GGA-PBEsol run on rhombohedral BaF6Re (R-3m, No. 166), Mn at the Re position, 1 out of 8 finished: a-axis length = 7.450 Å, c = 7.289 Å, average distance from the impurity site to the 6 nearest atoms = 1.815 Å, volume change per atom = -0.902 %
r²SCAN run on Ca2RhPt3 (R-3m), Ir substituting for Pt, 1 in 12 finished: a-axis length = 5.380 Å, c = 13.13 Å, average distance from the impurity site to the 6 nearest atoms = 2.647 Å, volume change per atom = -0.287 %
r²SCAN+D3(BJ) run on skippenite (Bi2Se2Te) (R-3m, No. 166), Cl at the Te position, 1 out of 7 finished: a-axis length = 4.243 Å, c = 29.79 Å, average distance from the impurity site to the 6 nearest atoms = 3.245 Å, volume change per atom = -0.206 %
r²SCAN run on rhombohedral AsSn2Te (R-3m, No. 166) finished: a-axis length = 4.227 Å, c = 21.35 Å